Simulation summary

interstitial O near the a-HfO2/a-In3GaZn2O8 interface, 5.1 Å into the amorphous HfO2 from interface 1, bonded to 3 Hf + 1 O at charge +2, bonded to 3 Hf at charge -2; TASK (remark: one site in one model; a metastable level in HSE06; the glass itself may hold the carrier; includes a wider rearrangement of the stack; the defect moves or rebonds away from this site; the same calculation in HSE06 missed its lab check); defect level (-1/-2) above EV of a-In3GaZn2O8 0.06 eV
interstitial O near the a-Al2O3/a-In3GaZn2O8 interface, 2.8 Å into the amorphous In3GaZn2O8 from interface 1, bonded to 1 In + 1 O + 1 Zn at charge +2, bonded to 1 Al + 2 In + 1 Zn at charge -2; HISS (remark: one site in one model; not converged with the cell's size; the same calculation in HSE06 missed its lab check); defect level (+1/0) above EV of a-In3GaZn2O8 1.81 eV